Computed values

We ran r²SCAN+rVV10 on r²SCAN geometries on an Cs atom dissolved interstitially in amorphous Al$_2$O$_3$ (Fermi level at the middle of the band gap) (remark: not checked against measurements; a learned potential made the glass) and found that its minimum-energy charge state q is 1 e.
We ran DD-PBE0 on r²SCAN geometries on an extra Cs atom in amorphous Si3N4 (Fermi level at mid-gap) (remark: not checked against measurements; a learned potential made the glass; the guest binds to a flaw of the glass in some cells) and found that its minimum-energy charge state q is 1 e.
We ran r²SCAN+rVV10 on r²SCAN geometries on an extra Zn atom in amorphous LaAlO3 (Fermi level at mid-gap) (remark: not checked against measurements; a learned potential made the glass) and found that its minimum-energy charge state q is 2 e.
We ran r²SCAN+rVV10 on r²SCAN geometries on an Na atom dissolved interstitially in amorphous GeO$_2$ (Fermi level at the middle of the band gap) (remark: not checked against measurements; a learned potential made the glass) and found that its minimum-energy charge state q is 1 e.
We ran PBEsol on r²SCAN geometries on an La atom dissolved interstitially in amorphous ZrO$_2$ (Fermi level at the middle of the band gap) (remark: not checked against measurements; a learned potential made the glass; this method may prefer other sites) and found that its minimum-energy charge state q is 3 e.
When an additional Mg atom in organosilicate glass (SiCOH) with a 25% fraction of CH$_2$ bridging groups (Fermi level at the middle of the band gap) is calculated with r²SCAN (remark: not checked against measurements; the glass is a bond-switching model; no lower charge was tried), the minimum-energy charge state q is 0.00 e.
We ran r²SCAN on an extra Mo atom in organosilicate glass (SiCOH) with CH2 as a quarter of its bridges (Fermi level at mid-gap) (remark: not checked against measurements; the glass is a bond-switching model; no lower charge was tried) and found that its minimum-energy charge state q is 1 e.
We ran HSE06 on r²SCAN geometries on an Ge atom dissolved interstitially in amorphous Al$_2$O$_3$ (Fermi level at the middle of the band gap) (remark: not checked against measurements; a learned potential made the glass) and found that its minimum-energy charge state q is 2 e.
When an extra aluminum atom in phosphosilicate glass with a 1:8 P-to-Si ratio (Fermi level at the middle of the band gap) is calculated with HSE06 on r²SCAN geometries (remark: not checked against measurements; the glass is a bond-switching model), the minimum-energy charge state q is 1 e.
When an Mg atom dissolved interstitially in amorphous TiO$_2$ (Fermi level at the middle of the band gap) is calculated with PBEsol on r²SCAN geometries (remark: not checked against measurements; a learned potential made the glass), the minimum-energy charge state q is 2 e.
We ran DD-PBE0 on r²SCAN geometries on an extra Mo atom in organosilicate glass (SiCOH) with one methyl group to three Si (Fermi level at mid-gap) (remark: not checked against measurements; the glass is a bond-switching model; a higher charge may be more stable) and found that its minimum-energy charge state q is 1 e.
When an Ca atom dissolved interstitially in amorphous Si$_3$N$_4$ (Fermi level at the middle of the band gap) is calculated with r²SCAN+rVV10 on r²SCAN geometries (remark: not checked against measurements; a learned potential made the glass; no lower charge was tried; the guest binds to a flaw of the glass in some cells), the minimum-energy charge state q is 0.00 e.
We ran PBEsol on r²SCAN geometries on Ga interstitial in hydrogenated amorphous silicon carbonitride (a-SiCN:H, 21 at.% H) (Fermi level at the middle of the band gap) (remark: not checked against measurements; the glass is a bond-switching model; no lower charge was tried; the guest binds to a flaw of the glass in some cells) and found that its minimum-energy charge state q is 0.00 e.
When Ga-site Be at the 30° As-core Shockley partial in GaAs (gallium arsenide) [F-43m, no. 216] (Burgers vector 1/6⟨112⟩, line along ⟨110⟩, glide plane (111), core structure: glide set, with its core atoms paired along the line, one defect per 16.0 Å of line) is calculated with HSE06 on r²SCAN geometries (remark: not checked against measurements), the equilibrium charge state q at the dislocation core for E$_F$ = E$_{VBM}$ + E$_g$/2 is -1 e and the thermodynamically stable defect charge state in bulk, midgap Fermi level is -1 e.
We ran DD-PBE0 on r²SCAN geometries on a single Zn interstitial in bond-switching amorphous SiO$_2$ of ordinary density (Fermi level at the middle of the band gap) (remark: not checked against measurements; the glass is a bond-switching model; no lower charge was tried) and found that its minimum-energy charge state q is 0.00 e.
We ran r²SCAN on one Ga interstitial in porous carbon-doped oxide (SiCOH) with a methyl-to-Si ratio of 2/3 (Fermi level at the middle of the band gap) (remark: not checked against measurements; the glass is a bond-switching model) and found that its minimum-energy charge state q is 1 e.
We ran HSE06 on r²SCAN geometries on an extra indium atom in a borosilicate glass with four B to 15 Si atoms (Fermi level at the middle of the band gap) (remark: not checked against measurements; the glass is a bond-switching model) and found that its minimum-energy charge state q is 1 e.
We ran r²SCAN on an extra Ni atom in amorphous Al2O3 (Fermi level at mid-gap) (remark: not checked against measurements; a learned potential made the glass) and found that its minimum-energy charge state q is 1 e.
We ran HSE06 on r²SCAN geometries on an Ga atom dissolved interstitially in amorphous InGaZnO$_4$ (Fermi level at the middle of the band gap) (remark: not checked against measurements; a learned potential made the glass) and found that its minimum-energy charge state q is 3 e.
We ran PBEsol on r²SCAN geometries on an extra Mg atom in silicon-rich hydrogenated amorphous silicon nitride (SiN:H) with 13% H (Fermi level at mid-gap) (remark: not checked against measurements; the glass is a bond-switching model; no lower charge was tried) and found that its minimum-energy charge state q is 0.00 e.
When one K interstitial in porous carbon-doped oxide (SiCOH) with a methyl-to-Si ratio of 2/3 (Fermi level at the middle of the band gap) is calculated with DD-PBE0 on r²SCAN geometries (remark: not checked against measurements; the glass is a bond-switching model), the minimum-energy charge state q is 1 e.
We ran r²SCAN+rVV10 on r²SCAN geometries on an added potassium atom in amorphous silicon oxycarbide with 9% C and no H (Fermi level at the middle of the band gap) (remark: not checked against measurements; the glass is a bond-switching model) and found that its minimum-energy charge state q is 1 e.
We ran PBEsol on r²SCAN geometries on an extra molybdenum atom in fluorosilicate glass (SiOF) with F content of 7% (Fermi level at the middle of the band gap) (remark: not checked against measurements; the glass is a bond-switching model) and found that its minimum-energy charge state q is 1 e.
We ran r²SCAN+rVV10 on r²SCAN geometries on an extra Ga atom in fluorosilicate glass (SiOF) with 7% F (Fermi level at mid-gap) (remark: not checked against measurements; the glass is a bond-switching model) and found that its minimum-energy charge state q is 1 e.
We ran PBEsol on r²SCAN geometries on an extra lead atom in fluorosilicate glass (SiOF) with F content of 7% (Fermi level at the middle of the band gap) (remark: not checked against measurements; the glass is a bond-switching model) and found that its minimum-energy charge state q is 1 e.
When an K atom dissolved interstitially in amorphous ZrO$_2$ (Fermi level at the middle of the band gap) is calculated with DD-PBE0 on r²SCAN geometries (remark: not checked against measurements; a learned potential made the glass), the minimum-energy charge state q is 1 e.
We ran HSE06 on r²SCAN geometries on an extra copper atom in phosphosilicate glass with a 1:8 P-to-Si ratio (Fermi level at the middle of the band gap) (remark: not checked against measurements; the glass is a bond-switching model) and found that its minimum-energy charge state q is 1 e.
We ran DD-PBE0 on r²SCAN geometries on an interstitial Li atom in organosilicate glass (SiCOH) with one methyl per three Si atoms (Fermi level at the middle of the band gap) (remark: not checked against measurements; the glass is a bond-switching model) and found that its minimum-energy charge state q is 1 e.
When an extra K atom in borosilicate glass with four B to 15 Si (Fermi level at mid-gap) is calculated with HSE06 on r²SCAN geometries (remark: not checked against measurements; the glass is a bond-switching model), the minimum-energy charge state q is 1 e.
When vacancy on the Ga sublattice at a threading edge dislocation (Burgers vector a) of GaN (gallium nitride) [P6$_3$mc, no. 186] (Burgers vector 1/3⟨11-20⟩, line along [0001], glide plane (1-100), core structure: 5/7 ring, one defect per 10.4 Å of line) is calculated with HSE06 on r²SCAN geometries (remark: not checked against measurements), the most stable charge state at the dislocation core with the Fermi level 51% of the way up the gap is 1 e, the lowest-formation-energy charge state in the bulk crystal, E$_F$ − E$_V$ = 51% of E$_g$ is -1 e, the ε(+1/0) − E$_{VBM}$,bulk at the core is 1.78 eV, the ε(0/-1) − E$_{VBM}$,bulk at the core is 2.33 eV, the ε(+1/0) − E$_{VBM}$ in the bulk is 0.71 eV and the ε(0/-1) − E$_{VBM}$ in the bulk is 1.47 eV.
We ran r²SCAN+rVV10 on r²SCAN geometries on an Na atom dissolved interstitially in amorphous SiO$_2$ (Fermi level at the middle of the band gap) (remark: not checked against measurements; a learned potential made the glass) and found that its minimum-energy charge state q is 1 e.
We ran r²SCAN+rVV10 on r²SCAN geometries on an Cu atom dissolved interstitially in amorphous Al$_3$O$_3$N (Fermi level at the middle of the band gap) (remark: not checked against measurements; a learned potential made the glass) and found that its minimum-energy charge state q is 1 e.